First-principles data

gaseous MoCl5(hmds), name: (bis(trimethylsilyl)amido)pentachloromolybdenum
functional: B2GP-PLYP-D3(BJ)//ωB97X-D3(BJ)
remark: not checked against measurements; the ion is at best metastable
adiabatic IP (cation undergoes rearrangement): 8.21 eV